{"formula": "Rb2SnO2S", "sg": "#63", "case": "(0 1 0)-oriented surface, against: Si", "xc": "band alignment (HSE06, as a correction to r2SCAN+rVV10)", "electron barrier height Φ_e from silicon calculated with the HSE06 hybrid functional [eV]": 1.90, "HSE06 valence band offset E_v(Si) − E_v(material) [eV]": 0.44, "minimum band offset relative to silicon (HSE06) [eV]": 0.44}
{"formula": "Ho4O4S3", "sg": "#38", "case": "(1 0 0)-oriented surface, against: Si", "xc": "band alignment (HSE06, as a correction to r2SCAN+rVV10)", "remark": "a learned potential puts a cut that couldn't be used 0.09 J/m² lower; 4f levels left out", "electron barrier height Φ_e from silicon calculated with the HSE06 hybrid functional [eV]": 1.71, "HSE06 valence band offset E_v(Si) − E_v(material) [eV]": 0.17, "minimum band offset relative to silicon (HSE06) [eV]": 0.17}